Sr3AsClBr2 in #123, (001) biaxial strain, ε = -1%
functional: MACE-MPA-0 (machine-learned potential)
energy relative to the unstrained structure: 1.896 meV per atom
average of the two in-plane principal stresses (tension taken as positive): -0.897 GPa

AlBN2 in #115, (110) biaxial strain, ε = -1.5%
functional: PET-OMat-S (machine-learned potential)
energy relative to the unstrained structure: 5.975 meV per atom
average of the two in-plane principal stresses (tension taken as positive): -7.878 GPa

Ti3Ni4Ge2Si2 in #71, (001) biaxial strain, ε = -2%
functional: SevenNet-0 (machine-learned potential)
energy relative to the unstrained structure: 8.898 meV per atom
average of the two in-plane principal stresses (tension taken as positive): -5.411 GPa

PdSe2 in P21/c, -1% biaxial strain in the (010) plane
functional: optPBE-vdW
energy relative to the unstrained structure: 1.471 meV per atom
average of the two in-plane principal stresses (tension taken as positive): -0.963 GPa

Rb2CdGeSe4 in #82, sheared by +4.5% between the [100] and [001] axes
functional: PET-OMAD-S (machine-learned potential)
energy relative to the unstrained structure: 1.417 meV per atom
shear stress: 0.319 GPa

Ru2Nb2C3 in #12, (010) biaxial strain, ε = +1%
functional: PET-OMat-S (machine-learned potential)
energy relative to the unstrained structure: 2.240 meV per atom
average of the two in-plane principal stresses (tension taken as positive): 2.994 GPa

MnAl2TiO6 in #146, (0001) biaxial strain, ε = +1%
functional: SevenNet-l3i5 (machine-learned potential)
remark: not the ground state
energy relative to the unstrained structure: 2.577 meV per atom
average of the two in-plane principal stresses (tension taken as positive): 4.154 GPa

thiospinel nickel cobalt sulfide, (001) biaxial strain, ε = -3%
functional: r2SCAN meta-GGA
remark: doubtful
energy relative to the unstrained structure: 20.82 meV per atom

Pb9Sb8S21 in C2/c, +1.12% shear strain between [100] and [010]
functional: r2SCAN meta-GGA
energy relative to the unstrained structure: 0.218 meV per atom
shear stress: 0.232 GPa

half-Heusler YNiSb, (001) biaxial strain, ε = -0.8%
functional: DFT-LDA
energy relative to the unstrained structure: 2.096 meV per atom
average of the two in-plane principal stresses (tension taken as positive): -2.065 GPa

SrCu2Se4 in I41/a, +3.6% biaxial strain in the (001) plane
functional: PET-OMat-S (machine-learned potential)
energy relative to the unstrained structure: 17.09 meV per atom
average of the two in-plane principal stresses (tension taken as positive): 2.822 GPa

SrMgAg2In2 in #164, (0001) biaxial strain, ε = +1%
functional: TM
remark: doubtful
energy relative to the unstrained structure: 1.725 meV per atom